Calculated properties

[r2SCAN+rVV10 with HSE06 band edges] Ag2BeSnSe4 (I-4), Be on Sn's site (remark: further charges may be stable): unpaired electrons (charge 0) = 2, unpaired electrons (charge -1) = 1, unpaired electrons (charge -2) = 0.00
[r2SCAN with HSE06 band edges] Sr2ZnMoO6 (I4/m), Mo vacancy, in the growth that favours it most: formation energy with Fermi level at valence band top (charge -4) = 15.46 eV, formation energy with Fermi level at valence band top (charge -5) = 17.58 eV, formation energy with Fermi level at valence band top (charge -6) = 19.80 eV